Calculations on the (010) facet of HfO4W in Pmmm (10.3 Å thick film) with DFT-r2SCAN yield a work function of 3.1 eV.

Calculations on a neutral F interstitial in InN6Sc4Y in C2 (36-atom cell, chemical potentials of the pure elements) with DFT-PBE yield a defect formation energy of 0.7 eV.

Calculations on CoMn2Ni in Pmmm with DFT (LDA) yield a volume of 10 Å³ per atom.

With DFT-PBE, we obtain for the (010) facet of HfSi2Ti in Pmc2_1 (15.4 Å thick film) a work function of 3.9 eV.

With DFT-PBE, we obtain for the (100) facet of B2CLuNi2 in I4/mmm (3.5 Å thick film) a work function of 4.5 eV.

Calculations on AgHKN in R3m with DFT-r2SCAN yield a calculated band gap of 0.0 eV.

With DFT-PBE, we obtain for the (001) surface of Na3HF2 in C2/m (19.0 Å film) a calculated smallest direct gap of 3.871 eV.

With DFT-r2SCAN, we obtain for the (110) facet of CaF2-type NiSi2 (5.7 Å thick film) a calculated band gap of 0.0 eV.

With r2SCAN+D3(BJ)-ATM, we obtain for a sheet of HfZrS4 in P2/m (3 layers) an electron affinity of 5.3 eV.

With vdW-DF-cx, we obtain for WMo in Cmmm (remark: doubtful: it includes the strain energy of another functional's geometry) an energy of formation of 0.0 eV per atom.

Calculations on AlN4ScY2 in R-3m with DFT-PBE yield an elastic constant C13 of 85.38 GPa, an elastic constant C33 of 379.6 GPa and an elastic constant C44 of 108.4 GPa.

With DFT-PBE, we obtain for a (100) slab of O4TiZr (around 8 angstroms thick, outermost oxygen swapped out for sulfur) a calculated band gap of 2.7 eV.

Calculations on Al4AsP3 in Amm2 with GFN1-xTB (tight binding) yield a bulk modulus of 70 GPa.

Calculations on the neutral Au vacancy in auricupride (AuCu3) (calculated in a cell of 32 atoms) with DFT-PBE yield a density of states within about 0.4 eV of the Fermi level of 0.298 states/eV per atom.

With PET-MAD-S 1.6+D3(BJ) (machine-learned potential), we obtain for a free-standing 2D crystal of GeP12Si6Sn5 an energy of mixing from GeSiP2 and SnSiP2 as such sheets of 1.575 meV/atom.

Calculations on the (0001) facet of A-type Ce2O3 (11.9 Å thick film) with SevenNet-l3i5 (machine-learned potential) yield a surface energy of 0.7 J/m².